Simulation summary

r²SCAN+rVV10 predicts that Zr3Co (Cmcm, no. 63) has a near-Fermi-level density of states (DOS, window half-width ≈ 0.4 eV) of 1.124 states/eV per atom.